* surface-fluorinated monoclinic HfO2(-111) (F coverage: 18.3 atoms/nm²), reaction Hf* + F* + SiH4(g) → HfH* + SiH3F(g) at a top Hf atom (originally bonded to 6 F; already out on the surface, 6.3 Å from its lattice site), 1.31 nm² supercell with the surface rebuilt: r2SCAN+rVV10 (remark: not checked against measurements; the surface has many rebuilt forms, and lower ones may exist; the surface is metastable, as it has a lower form) reaction energy for uptake of the ligand 1.11 eV
* bare (010) face of beta-phase Ga2O3, reaction Ga(OiPr)* + iPrOH(g) → Ga(OiPr)2* + H* (on O) at a top Ga atom (originally bonded to 3 O), periodic surface cell, 1.37 nm² in area: rev-vdW-DF2//r2SCAN+rVV10 (remark: not checked against measurements; a state may be metastable; the surface is metastable, as it has a lower form) reaction energy for uptake of the ligand -2.07 eV
* ZnF2 surface with (101) orientation, reaction Zn* + F* + SiCl4(g) → ZnCl* + SiFCl3(g) at a top Zn atom (originally bonded to 5 F), periodic surface cell, 1.32 nm² in area: HSE06-D3(BJ)//r2SCAN+rVV10 (remark: not checked against measurements) reaction energy for uptake of the ligand -0.93 eV
* InF3 surface with (01-12) orientation, reaction In* + F* + iPrOH(g) → In(OiPr)* + HF(g) at a top In atom (originally bonded to 6 F), periodic surface cell, 1.17 nm² in area: rev-vdW-DF2//r2SCAN+rVV10 (remark: not checked against measurements) reaction energy for uptake of the ligand -0.11 eV
* amorphous HfOF2 (a-HfOF2), reaction Hf* + F* + SiI4(g) → HfI* + SiFI3(g) at a top Hf atom (originally bonded to 6 F), periodic surface cell, 1.39 nm² in area: RPBE//r2SCAN+rVV10 (remark: not checked against measurements; one site of one small amorphous model) reaction energy for uptake of the ligand 0.01 eV
* β-phase ZrF4(100) with a single added ZrF4 unit, reaction ZrBr2* + F* + SiBr4(g) → ZrBr3* + SiFBr3(g) at the added Zr atom (originally bonded to 6 F), periodic surface cell, 1.54 nm² in area: HSE06-D3(BJ)//r2SCAN+rVV10 (remark: not checked against measurements; a state may be metastable) reaction energy for uptake of the ligand -0.44 eV
* six-coordinate site of α-AlF3(01-12), reaction Al* + F* + Al(CH3)3(g) → Al(CH3)* + AlF(CH3)2(g) at a top Al atom (originally bonded to 6 F), periodic surface cell, 1.92 nm² in area: ωB97M-V//r2SCAN+rVV10 (remark: not checked against measurements) reaction energy for uptake of the ligand -0.05 eV
* GaF3(01-12) at its sixfold site, reaction Ga(C2H5)* + F* + Zn(C2H5)2(g) → Ga(C2H5)2* + ZnF(C2H5)(g) at a top Ga atom (originally bonded to 6 F), 2.01 nm² cell: rev-vdW-DF2//r2SCAN+rVV10 (remark: not checked against measurements; a state may be metastable) reaction energy for uptake of the ligand 0.93 eV
* GaN(0001) with 75 % Cl coverage relative to top-layer Ga, reaction Ga(HCOO)* + Cl* + HCOOH(g) → Ga(HCOO)2* + HCl(g) at a top Ga atom (originally bonded to 3 N and 2 Cl), periodic surface cell, 1.05 nm² in area: r2SCAN+rVV10 (remark: not checked against measurements; a state may be metastable; the polar slab has an unscreened field) reaction energy for uptake of the ligand 3.14 eV
* bare (0001) surface of α-Al2O3, reaction Al(OiPr)2* + iPrOH(g) → Al(OiPr)3* + H* (on O) at a top Al atom (originally bonded to 3 O), periodic surface cell, 1.37 nm² in area: r2SCAN+rVV10 (remark: not checked against measurements) reaction energy for uptake of the ligand -3.48 eV
* (-111) crystal plane of beta-phase ZrF4, as a surface, reaction ZrI3* + F* + SiI4(g) → ZrI4* + SiFI3(g) at a top Zr atom (originally bonded to 6 F), periodic surface cell, 1.80 nm² in area: rev-vdW-DF2//r2SCAN+rVV10 (remark: not checked against measurements) reaction energy for uptake of the ligand 0.51 eV
* ScF3(100) at its fivefold site, reaction Sc(dmae)2* + F* + Hdmae(g) → Sc(dmae)3* + HF(g) (dmae = 2-dimethylaminoethoxide) at a top Sc atom (originally bonded to 5 F), 1.62 nm² cell: RPBE//r2SCAN+rVV10 (remark: not checked against measurements; a state may be metastable; crowded by its periodic images; includes a rearrangement of the surface) reaction energy for uptake of the ligand 1.20 eV
* MgCl2 surface with (10-14) orientation, reaction Mg(CNCH3)* + CNCH3(g) → Mg(CNCH3)2* at a top Mg atom (originally bonded to 5 Cl), periodic surface cell, 1.56 nm² in area: HSE06-D3(BJ)//r2SCAN+rVV10 (remark: not checked against measurements; a state may be metastable) reaction energy for uptake of the ligand -0.52 eV
* pristine (101) facet of anatase TiO2, reaction Ti(tfac)* + Htfac(g) → Ti(tfac)2* + H* (on O) (tfac = trifluoroacetylacetonate) at a top Ti atom (originally bonded to 5 O), periodic surface cell, 1.55 nm² in area: RPBE//r2SCAN+rVV10 (remark: not checked against measurements; a state may be metastable; the last uptake includes an O atom's return to its site) reaction energy for uptake of the ligand 0.08 eV
* NiCl2(10-14) with one added NiCl2 unit, reaction Ni* + NMe3(g) → Ni(NMe3)* at the added Ni atom (originally bonded to 4 Cl), periodic surface cell, 1.44 nm² in area: RPBE//r2SCAN+rVV10 (remark: not checked against measurements; its electronic state is in doubt) reaction energy for uptake of the ligand -0.89 eV
* CdF2 surface with (111) orientation, reaction Cd(HCOO)* + F* + HCOOH(g) → Cd(HCOO)2* + HF(g) at a top Cd atom (originally bonded to 7 F), periodic surface cell, 1.50 nm² in area: r2SCAN+rVV10 (remark: not checked against measurements; a state may be metastable) reaction energy for uptake of the ligand -0.28 eV